DFT results

## InAlB2As4 in I-42m
v2-sregTM results
m$_{h}$* (harmonic average over directions): 0.187 m0

## monoclinic Zn$_{2}$HfZrN$_{4}$ in P2/m
HSE results
remark: doubtful
m$_{h}$* (harmonic average over directions): 0.569 m0

## hexagonal Cs$_{4}$K$_{2}$SbP in P-6m2, ε = +2% along [0001], all other strain components zero
HSE results
remark: doubtful
m$_{h}$* (harmonic average over directions): 1.452 m0

## monoclinic C$_{6}$H$_{5}$N$_{3}$OTe in P2$_{1}$, pressurized to 6 GPa
HSE06+D3(BJ) results
remark: doubtful
m$_{h}$* (harmonic average over directions): 2.086 m0

## orthorhombic CdHgS$_{2}$ in Pna2$_{1}$, (001) in-plane biaxial strain of -0.75%
GGA-PBEsol results
remark: doubtful: the gap is so narrow that the bands may be inverted
m$_{h}$* (harmonic average over directions): 0.124 m0

## tetragonal hafnium germanate (HfGeO$_{4}$) in I-4m2
OFR2 results
m$_{h}$* (harmonic average over directions): 3.464 m0

## rhombohedral Lu$_{6}$MoO$_{12}$
MS-B86bl results
remark: doubtful
m$_{h}$* (harmonic average over directions): 2.090 m0

## trigonal InGaP$_{2}$ in P3m1, (0001) in-plane biaxial strain of -3%
GGA-PBEsol results
m$_{h}$* (harmonic average over directions): 0.245 m0
energy relative to the unstrained structure: 21.71 meV/atom
average in-plane stress (tensile positive): -5.250 GPa

## rhombohedral UO$_{2}$H$_{2}$ in R-3m
r²SCAN+D3(BJ) results
m$_{h}$* (harmonic average over directions): 0.769 m0

## rhombohedral CdMg$_{3}$O$_{4}$ in R-3m
r²SCAN results
remark: doubtful
m$_{h}$* (harmonic average over directions): 0.996 m0

## C20H8S2 in P21/c, at 1.5 GPa
SCC-DFTB+LJ (tight binding) results
remark: doubtful
m$_{h}$* (harmonic average over directions): 6.141 m0

## monoclinic Mg$_{2}$MnCdSeTe$_{3}$ in Pm
EV93 results
remark: not the ground state
m$_{h}$* (harmonic average over directions): 0.521 m0
largest on-site spin moment: 4.333 μB

## cubic barium titanate in Pm-3m, (001) in-plane biaxial strain of -2.4%
GGA-PBEsol results
remark: doubtful
m$_{h}$* (harmonic average over directions): 1.136 m0

## cubic LaAlF$_{6}$ in Fm-3m, uniaxial strain ε = -1% along [110]
GGA-PBEsol results
remark: doubtful
m$_{h}$* (harmonic average over directions): 5.617 m0

## orthorhombic selenium dioxide (SeO$_{2}$) in Pmc2$_{1}$, (010) in-plane biaxial strain of +1%
r²SCAN+D3(BJ) results
m$_{h}$* (harmonic average over directions): 2.302 m0
median of the energy distribution of optical transitions: 7.221 eV
energy relative to the unstrained structure: 0.474 meV/atom
average in-plane stress (tensile positive): 0.804 GPa

## Al3GaSe6 in Cm, +1.5% biaxial strain in the (001) plane
LDA results
m$_{h}$* (harmonic average over directions): 0.564 m0

## AgCdAlTe3 in Cm
MS0 results
remark: doubtful
m$_{h}$* (harmonic average over directions): 0.623 m0

## AgZn2GaO4 in Ama2
r²SCAN results
remark: doubtful: the gap is so narrow that the bands may be inverted
m$_{h}$* (harmonic average over directions): 0.516 m0

## trigonal Mg$_{5}$ZnSTe$_{5}$ in P3m1
GGA-PBEsol results
m$_{h}$* (harmonic average over directions): 0.461 m0

## LaYAl2O6 in P-3m1
WC results
m$_{h}$* (harmonic average over directions): 1.679 m0

## MgNa2SnS4 in P-42m
r²SCAN results
remark: doubtful: two programs disagree under PBEsol
m$_{h}$* (harmonic average over directions): 1.501 m0

## hexagonal GeAs$_{2}$O$_{7}$ in P6$_{3}$/m, at the lattice parameters of SiAs$_{2}$O$_{7}$
AK13 results
remark: doubtful
m$_{h}$* (harmonic average over directions): 3.586 m0

## trigonal Al$_{6}$Se$_{5}$S in P3m1, (0001) in-plane biaxial strain of -3%
PBEsol+D3 results
m$_{h}$* (harmonic average over directions): 0.704 m0

## orthorhombic CBrN in Imm2
LDA results
m$_{h}$* (harmonic average over directions): 1.271 m0